DFT results

1. bare Ta(110), surface Ta atom (bonded to H and 10 Ta, and to C of the adsorbate; 0.1 Å above the adsorbate-free surface's top heavy atom; one of 2 alike) beside reacted ZnEt2 (split into C2H5Zn (on Ta) and C2H5 (on Ta)), coverage 0.81 per nm²: r²SCAN+rVV10 (remark: other products may be lower) tantalum–hydrogen bond length 2.16 Å, shortest Ta-Ta bond distance 2.80 Å, longest Ta–Ta bond length 3.34 Å, Ta(surface)-C(adsorbate) bond distance 2.47 Å
2. SiO2/Si0.75Ge0.25(001) strained to Si, Si dangling bond (backed by two Si and one Ge, a centre of the Pb family) with N in place of the Si near the interface, 0.9 Å deep in Si0.75Ge0.25, measured from interface 1: HSE06 (remark: one site in one model) integrated spin density in charge state 0 0.00 μ_B, shortest bond length of the N atom, to Si, charge state 0 1.739 Å, q_IAO(N), charge state 0 -0.98 e
3. polar orthorhombic (Pca21) ZrO2 with Eu on 6.25% of the cation sites and compensating vacancies on 1.56% of the O sites, stress-free, one quasi-random Zr30Eu2O63 cell, single domain, axis 1 the long one and 3 along the polarization as counted from fluorite: HSE06 (remark: not checked against measurements) elastic stiffness coefficient c11 (Voigt notation) 333 GPa, elastic stiffness coefficient c22 (Voigt notation) 390 GPa, elastic stiffness coefficient c33 (Voigt notation) 395 GPa, elastic stiffness coefficient c23 (Voigt notation) 135 GPa, elastic stiffness coefficient c13 (Voigt notation) 105 GPa, elastic stiffness coefficient c12 (Voigt notation) 134 GPa
4. formation of Al(CH3CH(CH2)CH3)* and F* from Al(CH3CH(CH2)CH3)F* on the Al-terminated (100) facet of NiAl: harmonic transition-state theory on rev-vdW-DF2 (remark: this method missed its lab check on barriers) log10(kf/s⁻¹) at 200 °C 8.6, log10(kf/s⁻¹) at 300 °C 9.3, log10(kf/s⁻¹) at 400 °C 9.8, log10 of the reverse rate constant in s⁻¹ at 300 °C, per site at unit coverages 5.8
5. Si–N bond-breaking reaction of Si(NH2)F2-N(SiH3)2 (a cluster representing silicon nitride) with F⁻ and NH4⁺ in water, reactants plus 3 explicit H2O, preformed etchant complex conc. 1 M, associative mechanism: ωB97M-V/SMD//B3LYP-D4 (remark: this method missed its lab check) reactant complex (RC) electronic energy relative to infinitely separated reactants -34.5 kJ/mol, Eel(INT1, adduct) − Eel(separated reactants) -86.2 kJ/mol, electronic energy of the hydrogen-transfer transition state (TS2) referenced to the infinitely separated reactants -56.7 kJ/mol, electronic energy of the second intermediate (adduct) relative to the isolated reactants -76.0 kJ/mol, third-transition-state electronic energy relative to separated reactants, Si-O bond making with H transfer -59.1 kJ/mol, electronic energy of the adduct (third intermediate) referenced to the infinitely separated reactants -128.5 kJ/mol
6. α-cristobalite SiO2(101) with a single-silanol density of 4.9 nm⁻², band of the antisymmetric deformation of CH3 bonded to Si (6 modes per cell) at the reacting site before the step O-SiMe3* + SiH2(NEt2)2 → O-SiH2(NEt2)* + SiMe3(NEt2) (earlier: SiMe3(NMe2) binds at O-H and loses NMe2 as HNMe2), 1.6 nm² surface cell: r²SCAN+rVV10 (remark: not checked against measurements) IR band intensity per simulation cell (electric field along the surface normal) 8.4 km/mol
7. Ru (ruthenium) (#225), (111)[11-2] shear superimposed on a constant hydrostatic tensile stress of 2 GPa, other stress components relaxed, stress and strain relative to the hydrostatic state: r2SCAN shear stress based on instantaneous area at a shear strain γ of 1.4% 2.08 GPa, shear stress based on instantaneous area at a shear strain γ of 3.5% 5.09 GPa, shear stress based on instantaneous area at a shear strain γ of 7% 10.3 GPa
8. monoclinic HfO2 (P21/c), Si on Hf's site next to W on Hf's site, net spin 1 μB at charge -1 and 2 μB at charge -2, in a metastable form at charge -1: HISS (remark: may be a broken-symmetry spin state; this method missed its lab check) trap level Et − Ev (-1/-2) 5.40 eV, trap depth Ec − Et (-1/-2) 1.18 eV
9. pre-reaction complex of the gas-phase ligand exchange MoF5 + SiH2Cl2 → MoHF4 + SiHCl2F, spin-1/2 state: PW6B95-D3(BJ)//ωB97X-D3(BJ) (remark: not checked against measurements) enthalpy at 298 K with respect to the infinitely separated reactants -31.6 kJ/mol
10. amorphous indium zinc oxide with an atomic In:Zn ratio of 1:2, O atom (bonded to 1 In and 3 Zn; 3.18 Å from the defect) (the lower in coupling of 2 such) at an O vacancy holding one H (charge -1; as H on metal; the missing O was bonded to 3 In and 2 Zn; nearest metals In at 1.8 Å, Zn at 2.1 Å, In at 2.3 Å, In at 2.8 Å and Zn at 2.9 Å): r2SCAN (remark: such values missed their lab check; a learned potential made the glass; it may ionize in a larger cell; metals trap two of the electrons, and in HSE06 such forms are almost never as stable as charge +1) ¹⁷O quadrupolar coupling constant C_Q -2.05 MHz, electric field gradient asymmetry parameter 0.09
11. (0001) surface of α-Al2O3, hydroxylated with 15.3 bridging OH per nm², reaction O-H* + Ta(OEt)5 → O-Ta(OEt)4* + EtOH (first ligand exchange), cell area 1.37 nm²: r²SCAN+rVV10 (remark: crowded by its periodic images) outward dipole moment of the cell at the transition state relative to the unreacted surface 0.07 e Å
12. a shorted capacitor of polar (Pca21) HfO2 (111) between Au(111) electrodes, 6 cation planes thick, fcc Au strained to fit the film, abrupt single-domain model, polarization counted from cubic fluorite, at the interface that the polarization points away from: r²SCAN+rVV10 (remark: not checked against measurements; the electrode is strained by up to 7.7%; an electrode reconstructed) density of atomic contacts across the interface between film-side O and electrode-side Au 4.5 per nm², shortest O(film)–Au(electrode) distance 2.11 Å, average O(film)–Au(electrode) contact distance 2.16 Å, density of atomic contacts across the interface between film-side Hf and electrode-side Au 11.1 per nm², shortest Hf(film)–Au(electrode) distance 3.37 Å, average Hf(film)–Au(electrode) contact distance 3.54 Å